Simulation summary

| formula | symmetry | case | experiment | functional | remark | result |
|---|---|---|---|---|---|---|
| Mo3B2 | P4/mbm | La substituting for Mo (12-fold site), 1 in 18 | - | MACE-MPA-0 (machine-learned potential) | - | substitution energy E$_{sub}$ 3.50 eV |
| Sc$_{2}$Ti$_{2}$Ni$_{7}$Pd$_{5}$ | I-42m | - | - | MACE-MPA-0 (machine-learned potential) | - | K$_{0}$ 160 GPa |
| Y$_{3}$Pd$_{3}$ZnCd$_{2}$ | Amm2 | - | - | DFT (r2SCAN) | - | crystal density 7.718 g/cc; nearest-neighbor distance averaged over all atoms 2.786 Å; lattice parameter along the a axis 3.867 Å; lattice constant b 12.95 Å; unit-cell edge length c 7.529 Å; mean separation ⟨d⟩ between zinc and its 4 closest neighbors 2.690 Å |
| Ag$_{2}$CdSiSe$_{2}$Te$_{2}$(110) | Fmm2 | 15.1 Å slab | - | hybrid DFT (HSE06) | - | theoretical smallest direct gap 1.967 eV |
| ordered Ag$_{2}$GeS$_{2}$Te$_{0.5}$Se$_{0.5}$ | Cm | - | - | DFT (LDA) | - | theoretical band gap E$_{g}$ 0.32 eV |
| gallium(II) sulfide | R-3m | Pd on the S site (Pd$_\text{S}$), 1-in-14 replacement | - | rVV10 | - | substitution energy E$_{sub}$ 1.88 eV |
| ordered TiS$_{0.5}$Te$_{1.5}$ | Pm | freestanding sheet, number of layers: 2 | - | r²SCAN+rVV10 | - | cleavage energy E$_{cl}$ 0.34 J/m2 |
| Cd2Hg8Se3STe6 | Pm | - | - | DFT-PBEsol | - | E$_{form}$ -0.19 eV/atom |
| Ti$_{6}$CoS$_{2}$ | P-62m | - | - | MACE-MPA-0 (machine-learned potential) | - | elastic stiffness coefficient c$_{44}$ 72.61 GPa; Hill-averaged Poisson ratio 0.322; longitudinal wave velocity of the polycrystalline aggregate 6.416 km/s; transverse elastic wave velocity in the polycrystal 3.289 km/s; Debye temperature from elastic constants 451.4 K |
| ScTeSe(010) | Cmcm | 21.7 Å slab | - | DFT (LDA) | doubtful | DOS within ~0.2 eV of E$_{F}$ 0.629 states/eV per atom |
| Sr$_{2}$CaIr | Pnma | - | - | PET-OMat-S (machine-learned potential) | - | Hill shear modulus 16.47 GPa; modulus of elasticity (Hill average) 41.58 GPa; Hill-averaged Poisson ratio 0.262; longitudinal wave velocity of the polycrystalline aggregate 3.193 km/s; transverse elastic wave velocity in the polycrystal 1.813 km/s; Debye temperature from elastic constants 185.7 K |
| KInO$_{2}$ | P6$_{3}$/mmc | - | - | MACE-MPA-0+D3(BJ) (machine-learned potential) | - | elastic stiffness coefficient c$_{44}$ 35.12 GPa; Hill-averaged Poisson ratio 0.272; longitudinal wave velocity of the polycrystalline aggregate 5.311 km/s; transverse elastic wave velocity in the polycrystal 2.972 km/s; Debye temperature from elastic constants 402.0 K |
| NbPdCu$_{4}$ | F-43m | Mn on the Nb site (Mn$_\text{Nb}$), 1-in-4 replacement | - | MACE-MPA-0 (machine-learned potential) | - | substitution energy E$_{sub}$ 0.48 eV |
| Nb$_{2}$AuC(11-20) | R3m | 4.7 Å slab | - | DFT (r2SCAN) | - | DOS within ~0.2 eV of E$_{F}$ 0.661 states/eV per atom |
| NbMoS$_{2}$Se$_{2}$ | Cm | freestanding sheet, 1-layer | - | HSE06+D3(BJ) | doubtful: it includes the strain energy of another functional's geometry | E$_{form}$ -0.82 eV/atom |
| ordered Hf$_{0.25}$Ti$_{0.75}$Au | Fmm2 | - | - | DFT-PBEsol | - | volume per atom 17.0 A^3/atom |
| HfTiMoCu | P4mm | - | - | mTASK | - | DOS within ~0.2 eV of E$_{F}$ 0.807 states/eV per atom; mean Fermi velocity ⟨v$_{F}$⟩ 4.044 10⁵ m/s |
| ordered AgIn$_{0.5}$Ga$_{0.5}$SeTe(100) | C2 | 15.6 Å slab | - | hybrid DFT (HSE06) | - | theoretical smallest direct gap 0.941 eV |
| Yb$_{2}$RuH$_{6}$ | Fm-3m | - | a = 7.248 Å (H6RuSr2 type, X-ray diffraction) | DFT (r2SCAN) | - | lattice parameter along the a axis 7.030 Å |
| Rb3NaW2O8 | P-3m1 | As substituting for O (2-fold site), 1 in 16 | - | r²SCAN+D3(BJ)-ATM | - | total magnetization of the cell 1 μB; largest atomic spin magnetic moment 0.413 μB |
| Li$_{2}$MoOF$_{5}$ | Cm | neutral F vacancy (V$_\text{F}$) (site 2 of 3), 27-site supercell | - | r²SCAN+rVV10 | doubtful: differences from other cells or methods may come from unequal k-meshes, smearings or other settings | largest atomic spin magnetic moment 0.919 μB |
| Au$_{2}$CuSn$_{4}$(110) | C2/m | 7.7 Å slab | - | DFT (r2SCAN) | doubtful | DOS within ~0.2 eV of E$_{F}$ 0.407 states/eV per atom |
| MgV$_{4}$AlC$_{2}$ | P-6m2 | Ge on the Al site (Ge$_\text{Al}$), 1-in-4 replacement | - | PET-MAD-S 1.6 (machine-learned potential) | - | substitution energy E$_{sub}$ 0.07 eV |
| Zr$_{4}$RhCu$_{3}$ | R-3m | neutral Cu vacancy (V$_\text{Cu}$) (next to 6 Cu and 8 Zr), 32-site supercell | - | DFT (r2SCAN) | - | average outward displacement of the defect's nearest neighbors -0.001 Å; largest displacement magnitude among host-lattice atoms 0.100 Å |
| TiMo$_{8}$(100) | I4/mmm | 9.4 Å slab | - | DFT (r2SCAN) | - | specific surface energy 3.63 J/m2 |
| Pd$_{5}$Au$_{7}$ | C2/m | - | - | rev-vdW-DF2 | - | DOS within ~0.4 eV of E$_{F}$ 0.721 states/eV per atom |
| RbCuFCl$_{2}$(100) | I4/mcm | 3.6 Å slab | - | PBEsol+DMFT | - | highest long-lived on-site d-electron moment in the paramagnetic (PM) phase 0.877 μB; maximum instantaneous local moment of a d shell 0.946 μB |
| Ba$_{2}$Se$_{3}$(010) | Cmc2$_{1}$ | 4.4 Å slab | - | HSE12 | - | ionization potential 5.50 eV |
| Co2FeSi | Fm-3m | Ge substituting for Fe, 1 in 8 | - | DFT (r2SCAN) | - | DOS within ~0.4 eV of E$_{F}$ 0.322 states/eV per atom; spin polarization around the Fermi energy -13.24 %; total magnetization of the cell 43.94 μB; largest atomic spin magnetic moment 3.141 μB |
| Ga2SiS | I-42d | - | - | r²SCAN+D3(BJ)-ATM | doubtful | hole conductivity effective mass (directional harmonic mean) 0.704 m_e |
| Hf2N2O | P21/m | As substituting for N (4-fold site), 1 in 16 | - | r²SCAN+rVV10 | - | substitution energy E$_{sub}$ 3.34 eV |
| Sc$_{8}$CS$_{4}$ | R-3m | - | - | DFT-PBEsol | - | K$_{0}$ 89 GPa |